First-principles data

compound	symmetry	case	method	remark	result
B1 La2 Pd6 Sn1	C2/m	Snᵢ (q = 0), 30-atom cell	HSE	-	density of states within about 0.4 eV of the Fermi level 0.379 states/eV per atom
ordered MgIn₀.₅Ga₀.₅	P4/mmm	Zn_In, 12.5% Zn	DFT-LDA	-	density of states within about 0.4 eV of the Fermi level 0.366 states/eV per atom
S2 W3	I4/mmm	-	HSE	-	density of states within about 0.4 eV of the Fermi level 0.590 states/eV per atom
Pb2SnHgTe4	P2/m	-	r²SCAN	-	density of states within about 0.4 eV of the Fermi level 0.270 states/eV per atom
Sc2SbSe	Pnma	-	r2SCAN+rVV10	-	density of states within about 0.4 eV of the Fermi level 0.489 states/eV per atom
P2 W1	Cmc2₁	Ag_W, 8.33% Ag	r²SCAN	doubtful: the average over energy may be far from the value at the Fermi level itself, and can even change the other way	density of states within about 0.4 eV of the Fermi level 0.210 states/eV per atom
Fe1 Pd3	I4/mmm	v_Pd (q = 0) (site 3 of 3), 32-atom cell	HSE	-	density of states within about 0.4 eV of the Fermi level 0.387 states/eV per atom; spin polarisation near the Fermi level -45.42 %; net spin moment of the cell 35.4 μB; largest spin moment on one atom 3.834 μB
Co7Pd4Ni3	P3m1	Zn substituting for Co (site 1 of 7), 14.3% Zn	HSE	-	density of states within about 0.4 eV of the Fermi level 0.313 states/eV per atom; spin polarisation near the Fermi level -22.93 %; net spin moment of the cell 16.21 μB; largest spin moment on one atom 2.340 μB
Al1 Ga4 Pd1	I4/mcm	Ga_Pd (q = 0), 24-atom cell	GGA-PBEsol	doubtful	density of states within about 0.4 eV of the Fermi level 0.292 states/eV per atom
ordered PtS₀.₂Se₁.₈	P3m1	Seᵢ (q = 0), 45-atom cell	r²SCAN	doubtful	density of states within about 0.4 eV of the Fermi level 0.204 states/eV per atom
Ba1 Ir2	P4₃32	-	TASK	-	density of states within about 0.4 eV of the Fermi level 0.561 states/eV per atom
Ag2 Pt1 Y1	I4/mmm	In_Ag, 1 in 18	r²SCAN	-	density of states within about 0.4 eV of the Fermi level 0.301 states/eV per atom